According to r²SCAN, Sr₃Cu₂Sn₄ (C2/m) has a shear modulus G of 27.3 GPa, a tensile modulus of 68.3 GPa, a negative ratio of transverse to axial strain of 0.25, a mass per unit volume of 5.53 g/cm3, a bulk modulus B of 43.4 GPa and a universal anisotropic index of 0.37.
At the r²SCAN level, Y₂MgGa₂ (P4/mbm) shows a shear modulus G of 45.4 GPa, a tensile modulus of 111 GPa, a negative ratio of transverse to axial strain of 0.22, a mass per unit volume of 4.86 g/cm3, a bulk modulus B of 66.8 GPa and a universal anisotropic index of 1.1.
According to r²SCAN, Nb₂V₃Mo₂ (R3̄m) has a shear modulus G of 57.0 GPa, a tensile modulus of 155 GPa, a negative ratio of transverse to axial strain of 0.36, a mass per unit volume of 8.18 g/cm3, a bulk modulus B of 186 GPa and a universal anisotropic index of 1.1.
According to r²SCAN, Sc₃ZrB₈ (P6/mmm) has a shear modulus G of 213 GPa, a tensile modulus of 476 GPa, a negative ratio of transverse to axial strain of 0.12, a mass per unit volume of 4.28 g/cm3, a bulk modulus B of 206 GPa and a universal anisotropic index of 0.08.